Computed values

## CoHfNiSi₂ [I4̄m2]
PET-OMat-S (machine-learned potential) results
softest optical mode frequency at q = 0 (negative if unstable): 135.7 cm^-1

## rock salt silver bromide [Fm3̄m], -0.5% biaxial strain in the (111) plane
PW91 results
softest optical mode frequency at q = 0 (negative if unstable): 71.95 cm^-1